NaAg₂BiBr₄Cl₂ (P1); PET-OMat-S (machine-learned potential); V/N: 30.3 Å3/atom